| Compound | Space group | System | Functional | Remark | Result |
|---|---|---|---|---|---|
| cleavage of the SnClBr–Br bond in gas-phase SnClBr2 | - | - | B2GP-PLYP-D3(BJ)//ωB97X-D3(BJ) | not checked against measurements | BDE(0 K) 1.34 eV |
| underdense amorphous InGaZnO4 of density 4.75 g/cm³ | - | O atom (bonded to 3 Ga; 3.49 Å from the defect) at interstitial H (charge +1; as a hydroxyl; nearest metals Ga at 2.5 Å, In at 2.8 Å, In at 2.9 Å, In at 3.0 Å and In at 3.0 Å) | HSE06 on r2SCAN geometries | such values missed their lab check; a learned potential made the glass; includes a lasting rearrangement of the glass | oxygen-17 quadrupolar coupling C_Q 4.55 MHz |
| a single Pb adatom on monolayer MoS2 | - | - | r2SCAN+rVV10 | - | shortest distance to an S atom at the transition state of the lowest-barrier hop 2.80 Å; saddle-point height over the outermost atom of the clean surface, lowest-energy hopping path 2.35 Å; Bader partial charge at the lowest-barrier hop's transition state 0.57 e; magnitude of the adatom's Hirshfeld spin moment at the transition state of the lowest-barrier hop 0.99 μB |
| the gas-phase dissociative electron attachment e⁻ + TaCl4I → TaCl4 + I⁻ | - | - | B2GP-PLYP-D3(BJ)//ωB97X-D3(BJ) | not checked against measurements | thermochemical threshold E_th(0 K) -0.51 eV |
| transition state of the gas-phase ligand exchange Pt(CH3)2(cod) + SiH2Cl2 → Pt(CH3)(cod)Cl + SiH2ClCH3 | - | singlet path; cod: 1,5-cyclooctadiene | ωB97X-D3(BJ) | - | imaginary frequency ν‡ (absolute value) 60 cm⁻¹; platinum–silicon interatomic distance for the additional bond joining the reactants 2.97 Å; Mayer bond index of the additional Pt–Si bond joining the two reactants 0.12; Hirshfeld fragment charge (first reactant) 0.54 e |
| beta-Ga2O3 | C2/m | v_{O}, O site type: 3 × Ga at mean 1.91 Å, spin polarization 1 μB at q = +1 and 0 μB at q = 0, metastable minimum used for q = 0 | DD-r2SCAN | one charge is never the lowest (negative U); the host also self-traps holes; such values missed their lab check | spectral width of the emission at T = 0 K (h⁺ capture, initial q = 0) 0.54 eV |
| CO2 on (010)-oriented ScSi with a mixed Sc/Si terminating layer (crystal axes chosen so that c < a < b) | - | - | r2SCAN+rVV10//rev-vdW-DF2 | the same calculation in rev-vdW-DF2 missed its lab check on binding energies; the program warned about an electronic state | adsorption Gibbs free energy ΔG_ads(T, p) at T = 200 °C and p = 10 Pa, harmonic approximation -1.26 eV; adsorption Gibbs free energy ΔG_ads(T, p) at T = 300 °C and p = 10 Pa, harmonic approximation -1.01 eV; adsorption Gibbs free energy ΔG_ads(T, p) at T = 400 °C and p = 10 Pa, harmonic approximation -0.76 eV |
| gaseous SiEtF2 | - | name: ethyldifluorosilicon | B2GP-PLYP-D3(BJ)//ωB97X-D3(BJ) | not checked against measurements | vertical ionization energy 8.69 eV; adiabatic IP 7.48 eV; E(neutral) − E(anion) with both at the neutral equilibrium geometry 0.85 eV; vertical detachment energy (VDE) of the anion 2.10 eV |
| CHOH(ads) → CH(ads) + OH(ads) on hexagonal MoSi2(10-11) (Si termination) | - | - | r2SCAN+rVV10//rev-vdW-DF2 | not checked against measurements | reaction energy for separately adsorbed reactants and products -1.74 eV |
| vapor-phase ligand metathesis of AlF3 with Zn(C2H5)2 giving Al(C2H5)F2 and Zn(C2H5)F | - | - | ωB97X-D3(BJ) | - | r_Al–C (new bond in product 1) 1.93 Å; Mayer bond order of the new Al-C bond in the first product 1.09; q_Al (Hirshfeld, product 1) 0.72 e; Zn-F distance (new bond, second product) 1.76 Å; Mayer bond index for the Zn-F bond formed in the second product 0.79; Hirshfeld (stockholder) charge on the second product's Zn atom 0.56 e |
| Mg single atom on pristine 2D hexagonal bilayer SiO2, free-standing | - | at the first-order saddle point of the penetration path | r2SCAN+rVV10 | - | structural deformation energy of the sheet 0.17 eV |
| Ca-Hf co-doped wurtzite AlN with 16.7% Ca and 16.7% Hf on the cation sites | - | (0001) film, biaxial strain ε = -2%, one quasi-random cation arrangement in an Al32Ca8Hf8N48 cell | DFT-LDA | not checked against measurements | unit-cell edge length a 3.212 Å; c lattice parameter 5.195 Å |
| peroxo species hosting self-trapped holes (charge state +2) in amorphous In-Ga-Zn-O (cation composition 2:1:3) | - | charge +2, as a peroxide ion, with O bonded to Zn at 2.00 Å, Zn at 2.07 Å, Zn at 2.09 Å, and O bonded to Zn at 2.13 Å, In at 2.27 Å | r2SCAN meta-GGA | a learned potential made the glass; the holes would rather be in the valence band | O–O bond length 1.513 Å; highest harmonic frequency from a partial Hessian of the defect atoms only 766 cm⁻¹; average partial charge of that oxygen from Bader analysis -0.70 e |
| unsupported (110) nanosheet comprising 6 cationic layers of t-Hf0.5Zr0.5O2 (P42/nmc) | - | Miller indices referred to a 3.6 × 3.6 × 5.2 Å cell, alternating Hf and Zr planes, 3 H2O adsorbed per 26 Å² cell on each surface | HSE06 on r2SCAN+rVV10 geometries | the same calculation in r2SCAN+rVV10 missed its lab check | surface energy (mean of both faces, relative to the crystal and free H2O at 0 K) -0.4 J m⁻²; integral adsorption energy per H2O, starting from the uncovered film (negative for exothermic uptake) -1.198 eV |
| cleavage of the IrCl(OH)–Cl bond in gas-phase IrCl2(OH) | - | - | r2SCAN-D4//ωB97X-D3(BJ) | not checked against measurements; a ground state's spin is unsure | BDE(0 K) 2.89 eV |
| gaseous Ru(CO)2(PMe3) | - | name: dicarbonyl(trimethylphosphine)ruthenium | ωB97M-V//ωB97X-D3(BJ) | - | energy change on structural relaxation of the cation after vertical ionization -0.26 eV; anion relaxation energy (E_relaxed − E_neutral geometry) -0.24 eV |
| aqueous-phase rupture of the Si–O linkage in Si(OSiH3)(OH)2-OSiH3, a cluster mimicking SiO2, by HF2⁻ in the presence of NH4⁺ | - | with 3 extra water molecules treated explicitly, 1 mol L⁻¹ preassembled etchant, via an associative pathway | PBE0-D3(BJ)/SMD//B3LYP-D4 | this method missed its lab check | ΔG(separated reactants → reactant complex) at 25 °C 9.2 kJ/mol; Gibbs free energy of the first transition state (Si-F bond formation) relative to the separated reactants at 25 °C 57.5 kJ/mol; relative Gibbs energy of intermediate 1 (adduct, 25 °C, separated reactants = 0) 34.1 kJ/mol; Gibbs free energy change from the separated reactants to the second intermediate, an adduct, at 25 °C 43.5 kJ/mol; ΔG of the product complex vs. separated reactants (25 °C) 15.1 kJ/mol |
| C2 adsorbed on Ru(10-11) | - | - | r2SCAN+rVV10//rev-vdW-DF2 | the same calculation in rev-vdW-DF2 missed its lab check | reaction energy of formation from gaseous CH4 and gaseous H2 2.75 eV |
| LiNi2Si | Fm-3m | monocrystalline, zero surface specularity, mean over crystallographic orientations | r2SCAN + a Boltzmann size-effect model | not checked against measurements; its bulk resistivity comes from a calculation that missed its lab check | square-wire resistivity at 295 K and 5 nm linewidth 19.9 μΩ-cm; square-wire resistivity at 295 K and 10 nm linewidth 13.3 μΩ-cm; square-wire resistivity at 295 K and 20 nm linewidth 9.84 μΩ-cm; square-wire resistivity at 295 K and 50 nm linewidth 7.67 μΩ-cm |
| gaseous N2H4 | - | name: hydrazine | ωB97M-V//ωB97X-D3(BJ) | - | energy change on structural relaxation of the cation after vertical ionization -2.16 eV |
| the gas-phase reaction MoCp(CO)2(NO) → Mo(CO)2(NO) + Cp | - | - | RPBE//PBE0-D3(BJ) | not checked against measurements | enthalpy of reaction at 298 K 408.9 kJ/mol |
| nitrided SiO2 on Si0.75Ge0.25(110) strained to Si | - | Ge atom (bonded to 3 Si at 2.37 to 2.40 Å and 1 Ge at 2.44 Å; 2.6 Å into the Si0.75Ge0.25 from the interface) in a stack | HSE06 ΔSCF | atoms' shifts narrowly missed their lab check; one small model of the interface | Ge 2p binding energy shift relative to the average inside the Si0.75Ge0.25 layer 0.05 eV |
| aqueous-phase reaction in which HO2⁻ oxidizes the Ge-Ge bond of the germanium model cluster GeHF2-GeH3 | - | 3 additional explicit water molecules, 1 M etchant, stepwise oxidation | r2SCAN-D4/SMD//B3LYP-D4 | this method missed its lab check | ΔG(separated reactants → reactant complex) at 25 °C 19.7 kJ/mol; ΔG(INT) vs. separated reactants (adduct, 25 °C) -32.7 kJ/mol; G(TS2) − G(separated reactants) for Ge–O bond making, Ge–Ge and O–O bond breaking and H transfer at 25 °C 0.6 kJ/mol; ΔG of the product complex vs. separated reactants (25 °C) -421.5 kJ/mol |
| gaseous Mo(SiH2Cl)CpCl(CO)(NO) | - | - | ωB97X-D3(BJ) | - | dipole moment 5.78 D |
| a-In–Ga–Zn–O with cation ratio In:Ga:Zn = 1:2:1 | - | O atom (bonded to 2 Ga and 1 Zn; 2.57 Å from the defect) at interstitial H (charge +1; as a hydroxyl; nearest metals Zn at 2.4 Å, In at 2.6 Å, In at 2.6 Å, Ga at 2.9 Å and Ga at 3.0 Å) | r2SCAN meta-GGA | such values missed their lab check; a learned potential made the glass | oxygen-17 quadrupolar coupling C_Q 4.96 MHz; electric field gradient asymmetry parameter 0.16 |
| gas-phase dissociative electron attachment e⁻ + Si(NMe2)(OMe) → Si(OMe) + NMe2⁻ | - | - | PBE0-D3(BJ)//ωB97X-D3(BJ) | not checked against measurements | thermochemical threshold E_th(0 K) 3.41 eV |
| bixbyite In2O3 | Ia-3 | Br on O's site, charge +3 | r2SCAN meta-GGA | - | Bader charge of one O atom 3.9 Å from the defect center -1.25 e |
| uncovered Rh(111) surface | - | reaction OH* → O* + H* (ligand's decomposition on a metal; following H2O → OH* + H), cell cross-section 0.99 nm² parallel to the surface | rev-vdW-DF2//r2SCAN+rVV10 | not checked against measurements; its electronic state is in doubt; r2SCAN+rVV10's magnetism here may be an artefact | reaction energy ΔE -0.22 eV |
| OH-terminated α-cristobalite SiO2(101) bearing 4.9 single Si–OH groups per square nanometer | - | V atom (in C6H14O3V; bonded to 3 O, and to O of the surface) of the adsorbed product of the step O-H* + VO(OiPr)3 → O-VO(OiPr)2* + iPrOH, surface concentration Γ = 0.61 nm⁻² | HSE06 ΔSCF on r2SCAN+rVV10 geometries | not checked against measurements; the product may have lower forms; less sure for a transition metal in a compound | core-level V 2p3/2 binding-energy shift (relative to V bonded to 4 O in gaseous VO(OiPr)3) 0.73 eV |
| dissociation of adsorbed AlCl3I into adsorbed AlCl3 and an adsorbed I atom on Al-terminated γ-TiAl(110) | - | - | optB88-vdW//rev-vdW-DF2 | this method puts whole depositions too far uphill | reaction energy for separately adsorbed reactants and products -0.54 eV |
| Si | P63/mmc | substitutional Se on the Si site at the I3 (T2) (0001) stacking fault, net charge 0 e | r2SCAN (VASP) | - | Bader charge of Se at the site nearest the fault plane -0.8 e; closest selenium–silicon contact at the position nearest the plane of the fault 2.527 Å; distance of the Se atom from its nominal position when occupying the site nearest the fault plane 0.01 Å; Bader charge on Se in the bulk-like region far from the fault -0.8 e; shortest Se–Si bond length far from the fault 2.526 Å; off-center displacement of Se far from the fault 0.00 Å |
| amorphous In-Ga-Zn oxide (In:Ga:Zn = 3:1:2) | - | O atom (bonded to 4 In; 2.85 Å from the defect) at an O vacancy holding one H (charge +1; as H on metal; the missing O was bonded to 2 In, 1 Ga and 1 Zn; nearest metals Zn at 2.0 Å, In at 2.1 Å, Ga at 2.3 Å, In at 2.5 Å and Zn at 3.2 Å) | HSE06 on r2SCAN geometries | such values missed their lab check; a learned potential made the glass; the sign means little, as η is near 1 | oxygen-17 quadrupolar coupling C_Q 2.84 MHz |